Calculated properties

compound	case	theory	remark	infrared intensity (per cell, summed over both in-plane directions) [km/mol]
α-cristobalite SiO2(101) with a single-silanol density of 4.9 nm⁻²	band of the bend of OH bonded to Si and Zn (one mode per cell) at the reacting site before the step Zn-O-H* + Hf(NMe2)4 → Zn-O-Hf(NMe2)3* + HNMe2 (earlier: ZnMe2 binds at O-H and loses Me as CH4, then H2O replaces the grafted group's Me with OH, releasing CH4), simulation cell of 1.6 nm²	GGA-PBEsol	not checked against measurements; rough, from few k-points	91